DFT results

With LDA, we obtain for Sr2Au (Cmce, orthorhombic) an E_f of -0.50 eV atom⁻¹.

Calculations on LaScSe2 (R-3m, rhombohedral) with HSE (remark: doubtful: it includes the strain energy of another functional's geometry) yield an E_f of -1.95 eV atom⁻¹.

Calculations on W2O2Cl5F (C2/m) with r2SCAN+rVV10 yield an E_f of -1.58 eV atom⁻¹.

Calculations on NbZrCN (R3m, rhombohedral) with MS1 yield an E_f of -1.09 eV atom⁻¹.

With BLYP, we obtain for Cu5Ge (C2/m, monoclinic) an E_f of 0.08 eV atom⁻¹.

With PET-OMAD-S (machine-learned potential), we obtain for AgIn3P2Se2 (P-4m2, tetragonal) an E_f of -0.28 eV atom⁻¹.

With BEEF-vdW, we obtain for WRuSi2 (P-6m2, hexagonal) an E_f of -0.21 eV atom⁻¹.

Calculations on RbKCaO2 (I4mm, tetragonal) with MACE-MPA-0 (machine-learned potential) yield an E_f of -1.44 eV atom⁻¹.

With SCAN, we obtain for ZrPtPd2 (P4/mmm, tetragonal) an E_f of -1.03 eV atom⁻¹.

With BEEF-vdW, we obtain for AgHg2BSe4 (Pmn21, orthorhombic) an E_f of -0.07 eV atom⁻¹.

With WC, we obtain for ZrZn (Pm-3m, cubic) an E_f of -0.25 eV atom⁻¹.

Calculations on Al6P2As3Sb (P3m1, trigonal) with optB86b-vdW yield an E_f of -0.45 eV atom⁻¹.

With HSE, we obtain for HfTa2 (P-62m, hexagonal) (remark: doubtful: it includes the strain energy of another functional's geometry) an E_f of 0.30 eV atom⁻¹.

Calculations on Au5SiP (P4/mmm, tetragonal) with MACE-MPA-0 (machine-learned potential) yield an E_f of 0.21 eV atom⁻¹.

Calculations on Y2Se3 (Fddd) with PET-OMAD-S (machine-learned potential) yield an E_f of -1.91 eV atom⁻¹.

With LDA, we obtain for KZnP (P63/mmc, hexagonal) an E_f of -0.49 eV atom⁻¹.

With AM05, we obtain for HfSiC2 (Pmc21, orthorhombic) an E_f of -0.13 eV atom⁻¹.

Calculations on TiPdCu (I4mm) with RPA@r2SCAN yield an E_f of -0.46 eV atom⁻¹.

With SevenNet-l3i5 (machine-learned potential), we obtain for CdIn2PbO6 (R3, rhombohedral) an E_f of -1.25 eV atom⁻¹.

Calculations on Sc2GeSb (R-3m, rhombohedral) with OFR2 yield an E_f of -0.83 eV atom⁻¹.

Calculations on CuAlSn2O6 (R3, rhombohedral) with BEEF-vdW yield an E_f of -1.68 eV atom⁻¹.

With r2SCAN+rVV10, we obtain for PbCd3Te4 (Cm, monoclinic) an E_f of -0.42 eV atom⁻¹.

With r2SCAN+D3(BJ), we obtain for Hf3ZrS8 (P-3m1, trigonal) an E_f of -1.89 eV atom⁻¹.

Calculations on yttrium hypocarbide electride with PET-OMAD-S (machine-learned potential) yield an E_f of -0.33 eV atom⁻¹.